DFT results

low-density amorphous structure of InGaZnO$_{4}$ at 5.53 grams per cubic centimetre, O atom (bonded to 2 In and 1 Ga; to 3 In and 1 Ga without the defect; 2.88 Å from the defect) at interstitial H (charge -1; as a hydroxyl; nearest metals Zn at 2.4 Å, Ga at 2.4 Å, Ga at 2.5 Å, Ga at 2.6 Å and In at 2.7 Å) by LAK on r2SCAN geometries (remark: such values missed their lab check; a learned potential made the glass; metals trap two of the electrons, and in HSE06 such forms are almost never as stable as charge +1; includes a lasting rearrangement of the glass) -> C_Q (e²qQ/h) of ¹⁷O 3.89 MHz